Q: What does r²SCAN give for an O atom (bonded to 2 Ga and 1 Zn; 2.81 Å from the defect) at an O vacancy holding two H (charge +2; as one H on metal and a hydroxyl; the missing O was bonded to 1 In, 1 Ga and 2 Zn; nearest metals Ga at 1.9 Å, Zn at 2.1 Å, Zn at 2.5 Å, In at 2.6 Å and Ga at 3.5 Å) in amorphous InGaZnO₄ quenched at 3 K/ps (remark: not checked against measurements; a learned potential made the glass; includes a lasting rearrangement of the glass; without the cell's charged background, about 0.2 eV higher per unit of positive charge; with the core hole its sign may differ)?
A: The O 1s binding energy shift in the initial-state approximation, relative to the O mean in the pristine film is 0.28 eV and the O 1s binding energy shift without final-state effects, relative to the same atom in the absence of the defect is 0.11 eV.